Calculated properties

near-interface O vacancy with 2 N substituted for 2 O beside it, for amorphous HfO2 on amorphous In2O3, 1.3 Å into the amorphous In2O3 from interface 1
functional: TASK
remark: one site in one model; one charge is only metastable; the glass itself may hold the carrier; a nearby site is lower; a lower state of another sort isn't counted; the same calculation in HSE06 missed its lab check
ε(+3/+2) − E_VBM, a-In2O3: -0.55 eV